DFT results

Ir7Sn (Fm-3m) by PBEsol => Hill-averaged shear modulus GH 183.0 GPa, Young's modulus (Voigt–Reuss–Hill average) 465.0 GPa, elastic stiffness coefficient c11 533.5 GPa, elastic stiffness coefficient c12 239.2 GPa, ν_VRH 0.270, vL (polycrystal) 5.287 km s⁻¹
Ba2BiNbO6 (C2/m) by SevenNet-0+D3(BJ) (machine-learned potential) => Hill-averaged shear modulus GH 40.16 GPa, Young's modulus (Voigt–Reuss–Hill average) 109.1 GPa, ν_VRH 0.359, vL (polycrystal) 5.111 km s⁻¹, transverse sound velocity vt of the polycrystalline aggregate 2.399 km s⁻¹, Debye temperature ΘD from the average sound velocity 319.0 K
Ga4AlAsBi4 (Imm2) by PET-OMat-S (machine-learned potential) => Hill-averaged shear modulus GH 22.45 GPa, Young's modulus (Voigt–Reuss–Hill average) 56.28 GPa, ν_VRH 0.254, vL (polycrystal) 3.263 km s⁻¹, transverse sound velocity vt of the polycrystalline aggregate 1.875 km s⁻¹, Debye temperature ΘD from the average sound velocity 196.0 K
MgCuInTe3 (Cm) by r²SCAN => Hill-averaged shear modulus GH 17.97 GPa, Young's modulus (Voigt–Reuss–Hill average) 47.46 GPa, ν_VRH 0.321, vL (polycrystal) 3.639 km s⁻¹, transverse sound velocity vt of the polycrystalline aggregate 1.869 km s⁻¹
CoAu5Ga2Bi2 (P3m1) by MACE-MPA-0 (machine-learned potential) => Hill-averaged shear modulus GH 5.55 GPa, Young's modulus (Voigt–Reuss–Hill average) 16.19 GPa, elastic stiffness coefficient c11 85.84 GPa, elastic stiffness coefficient c12 73.53 GPa, elastic stiffness coefficient c13 52.45 GPa, elastic stiffness coefficient c33 68.84 GPa
NbMoCu2Al4 (C2) by MACE-MPA-0 (machine-learned potential) => Hill-averaged shear modulus GH 56.89 GPa, Young's modulus (Voigt–Reuss–Hill average) 151.1 GPa, maximum phonon frequency at Γ (simulation cell) 379.5 1/cm, energy per atom referenced to the P-4m2 atomic arrangement 0.387 meV per atom, ν_VRH 0.328, vL (polycrystal) 6.123 km s⁻¹
Nb6Mo5Ni (Immm) by SevenNet-0 (machine-learned potential) => Hill-averaged shear modulus GH 34.36 GPa, Young's modulus (Voigt–Reuss–Hill average) 97.97 GPa, ν_VRH 0.426, vL (polycrystal) 5.401 km s⁻¹, transverse sound velocity vt of the polycrystalline aggregate 1.943 km s⁻¹, Debye temperature ΘD from the average sound velocity 257.3 K
Lu2CrAlO6 (P4/mmm) by CHGNet 0.3.0 (machine-learned potential) (remark: not the ground state) => Hill-averaged shear modulus GH 74.96 GPa, Young's modulus (Voigt–Reuss–Hill average) 199.3 GPa, elastic stiffness coefficient c11 328.6 GPa, elastic stiffness coefficient c12 161.3 GPa, elastic stiffness coefficient c13 110.8 GPa, elastic stiffness coefficient c33 335.4 GPa
Sr2AuO2I (R-3m), lattice fixed to that of Ba2AuO2I by PBEsol => Hill-averaged shear modulus GH 14.51 GPa, Young's modulus (Voigt–Reuss–Hill average) 36.10 GPa, elastic stiffness coefficient c11 49.19 GPa, elastic stiffness coefficient c12 15.80 GPa, elastic stiffness coefficient c13 7.90 GPa
CaSn2Te3 (Immm) by LDA => Hill-averaged shear modulus GH 27.91 GPa, Young's modulus (Voigt–Reuss–Hill average) 70.46 GPa, ν_VRH 0.262, vL (polycrystal) 3.833 km s⁻¹, transverse sound velocity vt of the polycrystalline aggregate 2.177 km s⁻¹
Mn2Rh3As (P-3m1) by PET-OMat-S (machine-learned potential) => Hill-averaged shear modulus GH 41.99 GPa, Young's modulus (Voigt–Reuss–Hill average) 115.9 GPa, elastic stiffness coefficient c11 237.6 GPa, elastic stiffness coefficient c12 136.7 GPa, elastic stiffness coefficient c13 109.7 GPa, elastic stiffness coefficient c33 266.2 GPa
Hg5ZnS4Te2 (P3m1) by PET-MAD-S 1.6+D3(BJ) (machine-learned potential) => Hill-averaged shear modulus GH 13.80 GPa, Young's modulus (Voigt–Reuss–Hill average) 38.06 GPa, elastic stiffness coefficient c11 67.20 GPa, elastic stiffness coefficient c12 42.84 GPa, elastic stiffness coefficient c13 39.77 GPa, elastic stiffness coefficient c33 97.14 GPa
Sr4Ni3PtIn4 (Pm) by MACE-MPA-0 (machine-learned potential) => Hill-averaged shear modulus GH 22.67 GPa, Young's modulus (Voigt–Reuss–Hill average) 58.61 GPa, ν_VRH 0.293, vL (polycrystal) 3.388 km s⁻¹, transverse sound velocity vt of the polycrystalline aggregate 1.834 km s⁻¹, Debye temperature ΘD from the average sound velocity 210.5 K
Mn5Co (P-62m) by MEAM (force field) => Hill-averaged shear modulus GH 39.35 GPa, Young's modulus (Voigt–Reuss–Hill average) 108.5 GPa, elastic stiffness coefficient c11 207.5 GPa, elastic stiffness coefficient c12 128.0 GPa, elastic stiffness coefficient c13 109.2 GPa, elastic stiffness coefficient c33 226.3 GPa
Cd6SSe2Te3 (C2/m) by PET-MAD-S 1.6 (machine-learned potential) => Hill-averaged shear modulus GH 27.05 GPa, Young's modulus (Voigt–Reuss–Hill average) 70.31 GPa, ν_VRH 0.300, vL (polycrystal) 3.703 km s⁻¹, transverse sound velocity vt of the polycrystalline aggregate 1.980 km s⁻¹, Debye temperature ΘD from the average sound velocity 225.1 K
Li3BiO4 (I-43m) by r²SCAN => Hill-averaged shear modulus GH 49.54 GPa, Young's modulus (Voigt–Reuss–Hill average) 125.6 GPa, elastic stiffness coefficient c11 129.6 GPa, elastic stiffness coefficient c12 70.29 GPa, elastic stiffness coefficient c44 69.86 GPa
BaGd2S3 (C2/m) by PET-OMat-S (machine-learned potential) => Hill-averaged shear modulus GH 37.20 GPa, Young's modulus (Voigt–Reuss–Hill average) 93.67 GPa, maximum phonon frequency at Γ (simulation cell) 259.2 1/cm, ν_VRH 0.259, vL (polycrystal) 4.351 km s⁻¹, transverse sound velocity vt of the polycrystalline aggregate 2.482 km s⁻¹
Y5NiTe4 (I4/m), on the lattice of Y5NiSe4 by MACE-MPA-0 (machine-learned potential) => Hill-averaged shear modulus GH 41.65 GPa, Young's modulus (Voigt–Reuss–Hill average) 111.2 GPa, elastic stiffness coefficient c11 210.0 GPa, elastic stiffness coefficient c12 76.21 GPa, elastic stiffness coefficient c13 46.53 GPa, elastic stiffness coefficient c33 254.9 GPa
alpha-YSF (P4/nmm) by r²SCAN => Hill-averaged shear modulus GH 61.01 GPa, Young's modulus (Voigt–Reuss–Hill average) 155.3 GPa, elastic stiffness coefficient c11 192.4 GPa, elastic stiffness coefficient c12 76.62 GPa, elastic stiffness coefficient c13 77.92 GPa
ScMn2Ga4 (I4/mmm) by HSE06 (remark: doubtful) => Hill-averaged shear modulus GH 43.50 GPa, Young's modulus (Voigt–Reuss–Hill average) 108.0 GPa, elastic stiffness coefficient c11 144.6 GPa, elastic stiffness coefficient c12 66.96 GPa, elastic stiffness coefficient c13 26.41 GPa, elastic stiffness coefficient c33 113.2 GPa
Zr3MoCN3 (P4/mmm) by MACE-MPA-0 (machine-learned potential) => Hill-averaged shear modulus GH 145.7 GPa, Young's modulus (Voigt–Reuss–Hill average) 373.9 GPa, elastic stiffness coefficient c11 552.0 GPa, elastic stiffness coefficient c12 146.4 GPa, elastic stiffness coefficient c13 151.2 GPa, elastic stiffness coefficient c33 584.7 GPa
RuCuC5N6O (I4mm) by PET-OMat-S (machine-learned potential) => Hill-averaged shear modulus GH 14.17 GPa, Young's modulus (Voigt–Reuss–Hill average) 37.59 GPa, elastic stiffness coefficient c11 90.40 GPa, elastic stiffness coefficient c12 76.12 GPa, elastic stiffness coefficient c13 5.60 GPa, elastic stiffness coefficient c33 38.32 GPa
CdRu2P (Cmcm) by MACE-MPA-0 (machine-learned potential) (remark: doubtful: it relaxed to a cell whose proportions differ from the given one's by over 8%) => Hill-averaged shear modulus GH 48.21 GPa, Young's modulus (Voigt–Reuss–Hill average) 129.5 GPa, ν_VRH 0.344, vL (polycrystal) 4.659 km s⁻¹, transverse sound velocity vt of the polycrystalline aggregate 2.274 km s⁻¹, Debye temperature ΘD from the average sound velocity 305.8 K
Hf2Zr3N4 (P-3m1) by SevenNet-l3i5 (machine-learned potential) => Hill-averaged shear modulus GH 97.08 GPa, Young's modulus (Voigt–Reuss–Hill average) 253.7 GPa, elastic stiffness coefficient c11 383.4 GPa, elastic stiffness coefficient c12 156.0 GPa, elastic stiffness coefficient c13 148.0 GPa, elastic stiffness coefficient c33 307.1 GPa